Simulation summary

Formula	Symmetry	System	expt.	Method	Result
L12 Co₃Pt	-	ε_biax = -2.4% in the (110) plane, all other strains zero	-	PBEsol	mean distance to the nearest neighbour 2.488 Å; shortest distance from Pt to its first shell of neighbours 2.488 Å; longest distance from Pt to its first shell of neighbours 2.549 Å
rhombohedral As₂O₃ (arsenic(III) oxide)	R3m	-1% uniaxial deformation along [11̄00]	unstrained As2O3 (phase not stated): band gap 4.0 eV (approximate value)	SCAN+rVV10	calculated band gap 3.41 eV
hexagonal FeTa₆P₂	P6̄2m	-	-	MACE-MPA-0 (machine-learned potential)	volume 15.5 Å³ per atom
monoclinic ReMoPBi₃	Cm	-	-	HISS	calculated band gap 0.00 eV